Simulation summary

- In1 Nb1 Si1 Ta1 (P-3m1, #164): MACE-MPA-0 (machine-learned potential) bulk modulus 123 GPa
- Co2 Ge3 Hf3 W1 (Amm2, #38): GGA-PBEsol bulk modulus 189 GPa